Calculated properties

crystal  symmetry  theory  remark  result
RhHg  Pm-3m  r²SCAN  -  mean atomic volume 16.8 Å^3/atom
Cu2IBr  P-4m2  r2SCAN+rVV10  -  mean atomic volume 24.4 Å^3/atom
RbMnHfF7  Cmcm  r2SCAN+U  the magnetic order is undecided  site magnetic moment (max.) 4.31 μB; saturation magnetic polarisation J_s 0.39 T; min(E_non-FM) − E_FM 0.0 meV per magnetic atom
K4Ta3O8(OH)2  Amm2  r²SCAN  -  magnetic moment 0.00 μB/atom
Mg2NbNiB4  R-3m  r²SCAN  -  formation enthalpy -0.32 eV per atom
CoMnSe2  Pmc21  r2SCAN+rVV10  -  site magnetic moment (max.) 4.19 μB; saturation magnetic polarisation J_s 0.26 T; min(E_non-FM) − E_FM -185 meV per magnetic atom
Ag2Ba9As2S7  R-3m  GGA-PBE  -  mass density 4.77 g cm⁻³; E_compound − E_competing phases 3 meV atom⁻¹; cohesive energy E_c 4.20 eV per atom
Li2WSe4  I-42m  HSE  -  computed direct gap E_g^dir 2.51 eV